DFT results

- N dopant at the O site of amorphous In-Zn-O with cation ratio In:Zn = 1:2, at an O site originally bonded to Zn at 2.00 Å, In at 2.08 Å, Zn at 2.09 Å, In at 2.09 Å: DD-PBE0 (remark: a learned potential made the glass; not checked against measurements, and a related check on crystals missed; a single hole may be bound too weakly; one site in one model; may include the glass's own relaxation; includes a lasting rearrangement of the glass) correlation energy U including structural relaxation -0.54 eV
- O_i in a-In-Ga-O (In:Ga = 1:5), at a site where it rests at charge 0 as a peroxide ion, with O bonded to Ga at 1.97 Å, Ga at 2.01 Å, and O bonded to Ga at 1.92 Å, Ga at 2.02 Å: DD-PBE0 (remark: a learned potential made the glass; not checked against measurements, and a related check on crystals missed; a single hole may be bound too weakly; one site in one model) correlation energy U including structural relaxation -1.51 eV
- nitrogen substituting for oxygen in amorphous indium gallium zinc oxide (In:Ga:Zn = 5:1:6), at an O site originally bonded to Zn at 1.91 Å, Zn at 1.93 Å, Zn at 1.94 Å, Zn at 1.98 Å: HISS (remark: a learned potential made the glass; not checked against measurements, and a related check on crystals missed; a single hole may be bound too weakly; one site in one model) correlation energy U including structural relaxation 0.43 eV
- O vacancy in the near-interface region of amorphous Al₂O₃ on (001)-oriented bixbyite In₂O₃, 2.4 Å into the bixbyite In2O3 from interface 1, at a site bonded to 4 In: HSE06 (remark: one site in one model; this method missed its lab check) disproportionation energy U_eff for 2 D^q → D^(q+1) + D^(q−1), q = +1 -0.18 eV
- C vacancy near the interface of SiO2 on 4H-SiC(11-20), 0.8 Å into the 4H-SiC from interface 2, at a site bonded to 1 O + 3 Si: HISS (remark: one site in one model; the defect moves or rebonds away from this site; includes a wider rearrangement of the stack; the same calculation in HSE06 missed its lab check) disproportionation energy U_eff for 2 D^q → D^(q+1) + D^(q−1), q = +1 -0.20 eV, disproportionation energy U_eff for 2 D^q → D^(q+1) + D^(q−1), q = 0 1.87 eV, disproportionation energy U_eff for 2 D^q → D^(q+1) + D^(q−1), q = -1 -0.12 eV
- self-trapped holes (a peroxide at charge +2) in amorphous In-Zn oxide (In:Zn = 1:5), mean over sites at the top of the valence band: HSE06 (relaxed in HSE06) (remark: a learned potential made the glass; not checked against measurements, and a related check on crystals missed) correlation energy U including structural relaxation -0.52 eV
- interstitial O₂ in a-InGaZnO with In:Ga:Zn = 2:3:1, at a site beside a void where it rests at charge 0 as a triplet O2 molecule, with O bonded to no metal, and O bonded to no metal: DD-PBE0 (remark: a learned potential made the glass; not checked against measurements, and a related check on crystals missed; one site in one model; includes a lasting rearrangement of the glass) correlation energy U including structural relaxation -0.03 eV
- interstitial O in amorphous In-Ga-Zn oxide (In:Ga:Zn = 4:1:1), at a site where it rests at charge 0 as a peroxide ion, with O bonded to Ga at 1.89 Å, In at 2.26 Å, and O bonded to Zn at 1.98 Å, In at 2.21 Å, Ga at 2.21 Å: HSE06 (remark: a learned potential made the glass; not checked against measurements, and a related check on crystals missed; a single hole may be bound too weakly; one site in one model; includes a lasting rearrangement of the glass) correlation energy U including structural relaxation 0.20 eV